Computed values

α-cristobalite SiO2(101) with 4.9 single silanols per nm², band of the Si-O stretch of OH bonded to Si and Zn (one mode per cell) at the reacting site before the step Zn-O-H* + Hf(NMe2)4 → Zn-O-Hf(NMe2)3* + HNMe2 (earlier: ZnMe2 binds at O-H and loses Me as CH4, then H2O replaces the grafted group's Me with OH, releasing CH4), 1.6 nm² cell by rev-vdW-DF2 (remark: such values missed their lab check in r2SCAN+rVV10) -> harmonic vibrational frequency 833 1/cm